Simulation summary

According to TASK, interstitial H near the interface of amorphous ZrO2 on amorphous Al2O3 (2.8 Å into the amorphous ZrO2 from interface 1, bonded to 1 O at charge +1, bonded to 2 Zr at charge -1) (remark: one site in one model; a metastable level in HSE06; the glass itself may hold the carrier; the H stays a proton, with its electrons on the stack's own atoms; its depth differs with its charge; the same calculation in HSE06 missed its lab check) has an ε(+1/0) − E_VBM, a-ZrO2 of 4.19 eV.